DFT results

Calculations on substitutional Er on the C site in 4H-SiC (4H polytype, quasi-cubic (k) C site, charge +3, Er relaxed off the site, like an interstitial beside a vacancy, no free-carrier scattering, 1e20 defects/cm³, averaged over directions) with PBEsol (partly with r²SCAN force constants) + T-matrix and Boltzmann transport (remark: the same calculation in r2SCAN missed its lab check on dopants that give free carriers; from a small supercell, whose images affect the defect strongly; sensitive to a small gap between the defect's levels) yield a κ_lat at room temperature with the defects modeled as pure mass disorder of 130 W m⁻¹ K⁻¹.